DD-PBE0 on HSE06 geometries predicts that a nearest-neighbor Ge_Si–Zn_Si pair in diamond cubic Si (charge -1, spin 1/2, about Cs symmetry, nucleus: Ge with 3 Si at 2.38 to 2.39 Å and 1 Zn at 2.55 Å, part of the defect and with the most spin) (remark: sensitive to the k-mesh) has a net unpaired spin inside the atomic Voronoi polyhedron of 0.264 electrons.